DFT (PBEsol) predicts that Sr₂TiMnO₆ in No. 123 (lattice fixed to that of Ca₂TiMnO₆) has a net magnetic moment μ of 0.30 μB/atom.
DFT (PBEsol) predicts that NbRuN₂Br₂ in No. 187 has a net magnetic moment μ of 0.58 μB/atom.